DFT results

Compound; Space group; Theory; Result
Zn2Au4Sr; I4/mmm, #139; r2SCAN; "Au quadrupolar coupling constant CQ (absolute value) 197 MHz; max. NQR freq. (Au) 98.6 MHz"
Sc2Ni3IrSi4; P-4m2; r2SCAN; "Ir quadrupolar coupling constant CQ (absolute value) 106 MHz; max. NQR freq. (Ir) 52.9 MHz"
SnIr2Ca2; C2/c, #15; r2SCAN; "Ir quadrupolar coupling constant CQ (absolute value) 285 MHz; max. NQR freq. (Ir) 154 MHz"
SnZn2AuSr; I4mm, #107; r2SCAN; "Au quadrupolar coupling constant CQ (absolute value) 50.0 MHz; max. NQR freq. (Au) 25.0 MHz"
InRhCa2Ba; P4/mmm, #123; r2SCAN; "Ca quadrupolar coupling constant CQ (absolute value) 5.16 MHz; max. NQR freq. (Ca) 1.10 MHz"
HgSrGeSe4; Ama2, #40; r2SCAN+rVV10; "Hg quadrupolar coupling constant CQ (absolute value) 210 MHz; max. NQR freq. (Hg) 109 MHz"
SnIrBaGe2; I4mm, #107; r2SCAN; "Ir quadrupolar coupling constant CQ (absolute value) 30.3 MHz; max. NQR freq. (Ir) 15.2 MHz"
IrCs2H4F10; P21/c, #14; r2SCAN; "Ir quadrupolar coupling constant CQ (absolute value) 800 MHz; max. NQR freq. (Ir) 405 MHz"
PtIrRhFe; Pmmm, #47; r2SCAN; "Ir quadrupolar coupling constant CQ (absolute value) 115 MHz; max. NQR freq. (Ir) 60.8 MHz; main component Vzz of the EFG tensor at Pt -6.10 ×10²¹ V/m²; ηQ(Pt) 0.64"
GdIr4B4; P42/n; r2SCAN; "Ir quadrupolar coupling constant CQ (absolute value) 225 MHz; max. NQR freq. (Ir) 128 MHz"
K2Li2US4; C2/m; r2SCAN; "Li quadrupolar coupling constant CQ (absolute value) 0.036 MHz; max. NQR freq. (Li) 0.019 MHz"
BaAuIn4; Cmcm; r2SCAN; "Au quadrupolar coupling constant CQ (absolute value) 24.5 MHz; max. NQR freq. (Au) 13.6 MHz"
IrLa; Pnma, #62; r2SCAN; "Ir quadrupolar coupling constant CQ (absolute value) 365 MHz; max. NQR freq. (Ir) 183 MHz"
Hf3Co2Au; P4/mmm; r2SCAN; "Au quadrupolar coupling constant CQ (absolute value) 123 MHz; max. NQR freq. (Au) 61.7 MHz"
IrCoTa; C2/m, #12; r2SCAN; "Ir quadrupolar coupling constant CQ (absolute value) 154 MHz; max. NQR freq. (Ir) 80.0 MHz"
IrGd2Ba3O9; P-3m1, #164; r2SCAN; "Ir quadrupolar coupling constant CQ (absolute value) 30.0 MHz; max. NQR freq. (Ir) 15.0 MHz"
IrPtCuS4; Imma, #74; r2SCAN; "Ir quadrupolar coupling constant CQ (absolute value) 245 MHz; max. NQR freq. (Ir) 123 MHz"
Cs2Hg2SnI4; I4/mmm; r2SCAN+rVV10; "Hg quadrupolar coupling constant CQ (absolute value) 127 MHz; max. NQR freq. (Hg) 63.6 MHz"
Ga2IrRuCa; P4/nmm, #129; r2SCAN; "Ru quadrupolar coupling constant CQ (absolute value) 14.6 MHz; max. NQR freq. (Ru) 4.38 MHz; main component Vzz of the EFG tensor at Ir -14.5 ×10²¹ V/m²; ηQ(Ir) 0.00; Ir quadrupolar coupling constant CQ (absolute value) 286 MHz; max. NQR freq. (Ir) 143 MHz"
Zn3Au2Mn; Cmmm, #65; r2SCAN; "Au quadrupolar coupling constant CQ (absolute value) 119 MHz; max. NQR freq. (Au) 60.6 MHz"
PtIrMg2; P4/mmm, #123; r2SCAN; "Ir quadrupolar coupling constant CQ (absolute value) 98.5 MHz; max. NQR freq. (Ir) 49.3 MHz; main component Vzz of the EFG tensor at Pt -9.82 ×10²¹ V/m²; ηQ(Pt) 0.00"
Sn2AuLi2; I41/amd, #141; r2SCAN; "Au quadrupolar coupling constant CQ (absolute value) 7.11 MHz; max. NQR freq. (Au) 3.56 MHz"
Zn2MgSr8; C2/m, #12; r2SCAN; "Zn quadrupolar coupling constant CQ (absolute value) 7.71 MHz; max. NQR freq. (Zn) 2.31 MHz"
BaIr3Sn2; P6/mmm; r2SCAN; "Ir quadrupolar coupling constant CQ (absolute value) 90.0 MHz; max. NQR freq. (Ir) 45.0 MHz"
In4IrNiY2; Amm2, #38; r2SCAN; "Ir quadrupolar coupling constant CQ (absolute value) 132 MHz; max. NQR freq. (Ir) 72.5 MHz"
Ta3Mo2Au; P4/mmm; r2SCAN; "Au quadrupolar coupling constant CQ (absolute value) 206 MHz; max. NQR freq. (Au) 103 MHz"
IrRu2V; Ama2, #40; r2SCAN; "Ir quadrupolar coupling constant CQ (absolute value) 44.9 MHz; max. NQR freq. (Ir) 24.7 MHz"
Pt2IrNi2; R-3m, #166; r2SCAN; "Ir quadrupolar coupling constant CQ (absolute value) 86.0 MHz; max. NQR freq. (Ir) 43.0 MHz; main component Vzz of the EFG tensor at Pt 1.87 ×10²¹ V/m²; ηQ(Pt) 0.00"
Au4CuPd4; I4/mmm, #139; r2SCAN; "Au quadrupolar coupling constant CQ (absolute value) 65.0 MHz; max. NQR freq. (Au) 32.5 MHz"
Ga3IrCa2; P63/mmc, #194; r2SCAN; "Ir quadrupolar coupling constant CQ (absolute value) 132 MHz; max. NQR freq. (Ir) 66.2 MHz"
IrRhRuTi; Pmmm, #47; r2SCAN; "Ir quadrupolar coupling constant CQ (absolute value) 127 MHz; max. NQR freq. (Ir) 70.7 MHz"
HgNaAsO4; Cmcm, #63; r2SCAN; "Hg quadrupolar coupling constant CQ (absolute value) 432 MHz; max. NQR freq. (Hg) 222 MHz"